Computed values

transition-state theory on r2SCAN+rVV10 (no better than guessing on published processes) gives the initial uptake of RuO4 with no inhibitor on TiN(111), with a full layer of NH in the places of the next N versus amorphous SiO2 with 4.1 OH per nm² (precursor supplied at 10 Pa) (remark: this method missed its lab check on sticking probabilities; first steps on ideal surfaces, not a film's selectivity; one patch of a glass that a learned potential made; the limits are for a further step that takes 1 s or no time; the slab has a lower form; this approach missed its lab check on selectivity; uptake on NH-covered TiN may be too high) a lower limit of log10 of the uptake rate on NH-covered TiN over that on SiO2 (150 °C) of 11.3, a lower limit of log10 of the uptake rate on NH-covered TiN over that on SiO2 (250 °C) of 10.0, a lower limit of log10 of the uptake rate on NH-covered TiN over that on SiO2 (350 °C) of 9.1, a upper limit of log10 of the uptake rate on NH-covered TiN over that on SiO2 (150 °C) of 23.4, a upper limit of log10 of the uptake rate on NH-covered TiN over that on SiO2 (250 °C) of 22.0 and a upper limit of log10 of the uptake rate on NH-covered TiN over that on SiO2 (350 °C) of 21.1.